DFT results

Formula; Symmetry; System; Theory; Remark; Result
Zr2GeAs3; P-4m2; -; r²SCAN; -; atomic volume 19.1 Å³ per atom
Cs2MgSiTeSe3; Cm; -; GGA-PBEsol; -; "longitudinal acoustic velocity (polycrystalline average) 2.757 km s⁻¹; aggregate shear-wave velocity VS 1.510 km s⁻¹; θD from elastic constants 157.6 K"
NbKO3; Amm2; -; HSE; -; computed bandgap energy 3.58 eV
PbNiY; P63/mmc; -; HSE; -; heat of formation -0.51 eV atom⁻¹
CuNi6Ti5; Immm; -; HSE; -; computed bandgap energy 0.00 eV
C6H2F4; P21/c; under 4 GPa pressure; PBEsol+D3(BJ); -; computed bandgap energy 3.55 eV
Cu2PdFe; I-4m2; -; GGA-PBEsol; -; magnetic moment 0.82 μB/atom
Pd3YbB2; P6/mmm; -; r²SCAN; -; atomic volume 13.6 Å³ per atom
CaAsF; Cmcm; -; HSE12; doubtful: the k-mesh, or the interpolation on it, may be too coarse; DOS near EF (about ±0.2 eV) 0.117 states/eV per atom
Mo5Ru3Ni2; Cm; -; PET-OMat-S (machine-learned potential); -; softest optical mode frequency at q = 0 (negative if unstable) -110.4 cm-1
Al2Ga3Hf3; Pmmm; -; DFT-LDA; -; computed bandgap energy 0.00 eV
Ta8Ru3Zn; P4/mmm; at 8 GPa; r2SCAN+SOC; -; DOS near EF (about ±0.4 eV) 0.687 states/eV per atom
Mg3MnO4; Cmmm; -; MACE-MPA-0 (machine-learned potential); not the ground state; "arithmetic mean of the Voigt and Reuss shear moduli 89.52 GPa; Young's modulus E in the Hill approximation 224.4 GPa; ν_VRH 0.253; longitudinal acoustic velocity (polycrystalline average) 8.360 km s⁻¹; aggregate shear-wave velocity VS 4.804 km s⁻¹; θD from elastic constants 730.9 K"
CuNiO2; Pmmm; -0.5% uniaxial strain along [010]; r²SCAN; -; "maximum first-shell bond length around nickel 1.880 angstrom; mean strain normal to the load axis 0.114 %"
Cu2ScCaGe2; P-3m1; -; HSE; -; DOS near EF (about ±0.2 eV) 0.312 states/eV per atom
InCuSi2O6; R3; +0.5% (0001) biaxial strain; M06-SX; -; computed bandgap energy 2.92 eV